With PBE, we obtain for cubic GeNiZr (F-43m, #216) (constrained to the TiNiGe lattice) a largest spin moment on one atom of 0.000 μB.

With r2SCAN, we obtain for InAlP2 (P-4m2) (-2.4% uniaxial strain along [100]) an energy relative to the unstrained cell of 4.916 meV/atom and a uniaxial stress, positive in tension of -2.846 GPa.